Calculated properties

* trigonal Hf₅Mo₄ (space group P3̄m1): LDA density of states within about 0.2 eV of the Fermi level 1.121 states/eV per atom
* rhombohedral OsTlI₆ (space group R3̄m): GGA-PBEsol density of states within about 0.4 eV of the Fermi level 0.674 states/eV per atom, largest spin moment on one atom 0.737 μB
* orthorhombic Ga₆PSb₅ (space group Pmmm): WC (remark: doubtful: it includes the strain energy of another functional's geometry) formation energy 0.13 eV/atom
* rhombohedral Ba₂TiBiSe₆ (space group R3̄), in the unit cell of Sr₂TiBiSe₆: HSE theoretical band gap 0.00 eV